According to B3LYP-D4/C-PCM, the second intermediate in the aqueous cleavage of the Sb-O bond of Sb(OH)2-OSb(OH)2 (a cluster model of the native oxide of a III-V compound of Sb) by HF with H3O⁺ (3 further explicit waters, etchant at 1 mol/L, its parts already together, associative path; at this point: adduct) has a Sb-O distance (bond to the leaving group) of 2.093 Å, a Sb-F distance (new bond) of 2.112 Å and an angle between the new bond and the bond to the leaving group of 85 degrees.
At the r2SCAN ΔSCF on r2SCAN+rVV10 geometries level, a C atom (bonded to O and W; one of 5 alike) of intact adsorbed W(CO)6 on bare (100) face of TiN (coverage 0.86 × 10¹⁴ cm⁻²) (remark: its lab check passed, but had no case like this; a charge-transfer final state, so the main line may lie higher) shows a core-level C 1s binding energy (from the Fermi level, calibrated to one measured line) of 286.53 eV.
According to binary-encounter-Bethe (BEB) theory on Hartree-Fock orbitals with an ωB97M-V threshold, gaseous Sb(vinyl)Cl2 (name: dichloro(vinyl)antimony) (remark: not checked against measurements) has a peak total electron-impact ionization cross section of 14.9 Å² and an electron energy at the peak of the ionization cross section of 68 eV.
According to RPBE//rev-vdW-DF2, SiF<sub>4</sub> on W(110) (remark: the same calculation in rev-vdW-DF2 missed its lab check) has an adsorption energy (negative if bound) of 0.12 eV and a formation energy (against HF(g), SiH4(g) and H2(g)) of -4.51 eV.
At the transition-state theory on HSE06-D3(BJ)//r2SCAN+rVV10 level, tetrakis(dimethylamido)hafnium adsorbed on a full inhibitor layer of (dimethylamino)trimethylsilane (bound by SiMe3(NMe2) + H* → SiC3H9* + C2H7N; 2.7 per nm²) on amorphous Al<sub>2</sub>O<sub>3</sub> with 7.2 OH/nm² (surface cell area 1.11 nm², p = 10 Pa) (remark: not checked against measurements; one patch of a glass that a learned potential made; the slab has a lower form; with estimated vibrations) shows a log10 of the equilibrium fractional coverage by the intact molecule, ignoring reactions (250 °C) of -7.8.
According to RPBE on r2SCAN+rVV10 geometries, Ga adatom on free-standing O-doped 1H-MoS<sub>2</sub> monolayer (one upper-face S replaced by O) (remark: not checked against measurements) has a barrier to pass through the sheet from where it lands (from above) of 5.32 eV and a barrier to pass through the sheet from where it lands (from below) of 5.07 eV.
At the r2SCAN+rVV10 level, wurtzite-structure AlN containing 16.7 at.% zinc and 16.7 at.% titanium relative to total cations ((0001) thin film under -2% biaxial strain, one quasirandom Al<sub>32</sub>Zn<sub>8</sub>Ti<sub>8</sub>N<sub>48</sub> supercell) (remark: this method missed its lab check) shows an optical permittivity perpendicular to c of 5.28 and an optical permittivity along c of 5.58.
According to LAK on r2SCAN geometries, an O atom (bonded to 2 Ga and 1 Zn; 3.43 Å from the defect) at interstitial H (charge -1; as a hydroxyl; nearest metals Ga at 2.2 Å, Ga at 2.4 Å, Zn at 2.4 Å, Zn at 2.6 Å and Zn at 2.7 Å) in amorphous Ga-Zn-O with Ga:Zn = 1:1 (remark: such values missed their lab check; a learned potential made the glass; metals trap two of the electrons, and in HSE06 such forms are almost never as stable as charge +1; includes a lasting rearrangement of the glass) has a quadrupole coupling C_Q of ¹⁷O of 5.05 MHz.
According to HSE06 + Boltzmann transport with a constant relaxation time, CsCl-type YCu (r2SCAN lattice parameters and atomic positions) (remark: the same calculation in r2SCAN missed its lab check on Hall coefficients for a constant mean free path) has an ordinary weak-field Hall coefficient at 295 K (negative if electron-like) of 1.06 ×10⁻¹⁰ m³/C.
At the PBE0-D3(BJ) level, the gas-phase reaction InMe3 + HF → InMe2F + CH4 (remark: not checked against measurements) shows a reaction enthalpy at 298 K of -111.9 kJ/mol and a reaction entropy at 298 K and 1 bar of -2 J/(mol K).
At the r2SCAN with a full core hole level, an O atom (neighbours Ga at 1.82 Å (which has 4 O), Ga at 1.89 Å (3 O), In at 2.06 Å (5 O); 3.01 Å from the defect) at an O vacancy (charge 0; the missing O was bonded to 2 In, 1 Ga and 1 Zn; nearest metals Ga at 1.4 Å, Zn at 1.6 Å, In at 2.5 Å, In at 2.9 Å and Ga at 3.1 Å) in amorphous InGaZnO4 of low density (5.53 g/cm³) (remark: such values missed their lab check; a learned potential made the glass) shows a shift of the onset of the O K-edge absorption (relative to the same atom without the defect) of -0.63 eV and a shift of the centroid of the O K-edge absorption (relative to the same atom without the defect) of 0.00 eV.
At the ωB97M-V/SMD//B3LYP-D4 level, the second transition state in the aqueous oxidation of the Si-Sn bond of SiH2(OH)-SnH3 (a cluster model of SiGeSn) by HO2⁻ (3 further explicit waters, etchant at 1 mol/L, multistep oxidation; at this point: Si-Sn breaks) shows a Si-Sn Wiberg bond order (bond to the leaving group) of 0.67, an intrinsic atomic orbital charge on the central Si of 1.01 e and an intrinsic atomic orbital charge on the leaving Sn of 0.23 e.
At the RPBE//rev-vdW-DF2 level, the reaction Al(CH3CH(CH2)CH3)3* + Co(tmeda)Cl2* → Al(CH3CH(CH2)CH3)3Cl* + Co(tmeda)Cl* on Al/Co-terminated CoAl(110) (tmeda: tetramethylethylenediamine) (remark: may include the slab's own magnetism; only an estimate, as no saddle converged) shows an activation barrier from the separately adsorbed reactants of 1.02 eV.
At the B2GP-PLYP-D3(BJ)//ωB97X-D3(BJ) level, gaseous MnCpF (name: (cyclopentadienyl)fluoromanganese) (remark: not checked against measurements) shows a vertical ionization energy of 8.61 eV.
According to r2SCAN+rVV10, the reaction CH3* + H* → CH4(g) (recombinative desorption) at two bonded surface atoms (Ga-CH3 and N-H) on otherwise bare GaN(10-10) surface under +3.0% biaxial strain (periodic surface cell, 1.40 nm²) (remark: this method missed its lab check on barriers) has an activation barrier of 2.33 eV and a reverse barrier (from the adsorbed products) of 0.99 eV.
At the r2SCAN level, SiGe (F-43m) with P on 3.12% of the Si sites (7.3×10²⁰ cm⁻³) (ordered alloy, periodic array of neutral dopants, at the undoped r2SCAN lattice, no spin-orbit coupling) (remark: not checked against measurements) shows a Fermi level above the conduction band edge of 0.213 eV.
At the r2SCAN ΔSCF on r2SCAN+rVV10 geometries level, a surface Ir atom (bonded to 9 Ir, and to N of the adsorbate; 0.1 Å above the adsorbate-free surface's top heavy atom; one of 2 alike) beside intact adsorbed NH2 on clean (111) surface of iridium (coverage 0.98 × 10¹⁴ cm⁻²) shows a core-level Ir 4f7/2 binding energy (from the Fermi level, calibrated to one measured line) of 60.65 eV, a core-level Ir 4f7/2 binding-energy shift (relative to the substrate's own line) of -0.16 eV, an initial-state part of the Ir 4f7/2 shift (relative to the substrate's own line) of -0.21 eV and a final-state (screening) part of the Ir 4f7/2 shift (relative to the substrate's own line) of 0.05 eV.
According to ωB97M-V//r2SCAN+rVV10, MoF<sub>6</sub> on F-terminated monoclinic HfO<sub>2</sub>(-111), 18.3 F per nm² (associative (non-dissociative) adsorption at 0.76 nm⁻²) (remark: not checked against measurements; the surface is metastable, as it has a lower form; a bond of the surface opens) has an adsorption energy (negative if bound) of -0.51 eV.
According to rev-vdW-DF2, the band of the symmetric Si-Cl stretch of Cl bonded to Si (mixed with the Si-Si stretch of SiH bonded to two Cl and Si; one mode per cell) at the reacting site after the step SiH2Cl2(g) → SiHCl2* + H* (at the two atoms of one dimer (bare Si and bare Si)) on clean Si0.5Ge0.5(001)-2×1 (supercell cross-section 2.5 nm²) (remark: the product may have lower forms) has a mean length of the stretching bonds of 2.077 Å.
At the HSE06 on r2SCAN+rVV10 geometries level, Hf<sub>0.5</sub>Zr<sub>0.5</sub>O<sub>2</sub> in the tetragonal P42/nmc phase with 6.25% germanium substitution on the cation sublattice (polar-phase (001) in-plane lattice, ε<sub>∥</sub> = +1%, this phase in its lowest-energy epitaxial orientation, single quasirandom Hf<sub>15</sub>Zr<sub>15</sub>Ge<sub>2</sub>O<sub>64</sub> supercell) (remark: not checked against measurements; the tetragonal cell is distorted, and is tetragonal only on average) shows a highest filled level relative to the polar Pca21 film's (aligned at the anions) of -0.11 eV and a lowest empty level relative to the polar Pca21 film's (aligned at the anions) of 0.26 eV.
According to r2SCAN on HSE06 geometries, a complex of germanium incorporated on the silicon sublattice and nitrogen incorporated on the oxygen sublattice in α-quartz SiO<sub>2</sub> (charge 0, spin 1/2, about C1 symmetry, nucleus: O with 1 Si at 1.61 Å and 1 Ge at 1.73 Å, 2.84 Å from the atom with the most spin) has a quadrupole coupling eQVzz/h of ¹⁷O of -6.20 MHz and a net spin on the atom (in its Voronoi cell) of 0.021 electrons.
According to HSE06-D3(BJ)//r2SCAN+rVV10, the reaction N-H* + Zr(NMe2)4 → N-Zr(NMe2)3* + HNMe2 (Zr(NMe2)4 = tetrakis(dimethylamido)zirconium) on amorphous Si<sub>3</sub>N<sub>4</sub> film surface with NH<sub>2</sub> and NH site densities of 4.3 and 4.3 nm⁻², respectively (simulation cell cross-section 1.16 nm²) (remark: not checked against measurements; includes a surface proton's move; its edge-sharing tetrahedra may be unusually reactive; one patch of a glass that a learned potential made; the slab has a lower form) has a reaction energy (from the separated reactants to the adsorbed products) of -1.09 eV, a reaction energy (from the separated reactants to the separated products) of -0.57 eV, a reaction energy (from the separated reactants to the separated products, with the surface annealed) of -1.26 eV and a desorption energy of the gaseous product of 0.53 eV.
According to harmonic transition-state theory on r2SCAN+rVV10//rev-vdW-DF2, the elementary step Ti(CH<sub>3</sub>)Cl<sub>2</sub>* + * → Ti(CH<sub>3</sub>)Cl* + Cl* on Al<sub>3</sub>Ti(110) with Al termination (remark: the same calculation in rev-vdW-DF2 missed its lab check on barriers; may include the slab's own magnetism; no saddle was found on the path) has a log10 of the forward rate constant in s⁻¹ (200 °C) of 8.4, a log10 of the forward rate constant in s⁻¹ (300 °C) of 9.3, a log10 of the forward rate constant in s⁻¹ (400 °C) of 10.0 and a log10 of the backward rate constant in s⁻¹ (300 °C, per site at unit coverages) of 13.1.
According to r2SCAN+rVV10 on rescaled r2SCAN geometries, interstitial N in PtAl2 (Fm-3m) (most stable site, N next to 4 Al and 1 Pt, N taken from NH3 with release of H2) (remark: not checked against measurements; a lower, broken-up form of the interstitial isn't counted) has a solution energy (without zero-point energy) of 2.10 eV and a solution energy (with zero-point energy from r2SCAN) of 1.67 eV.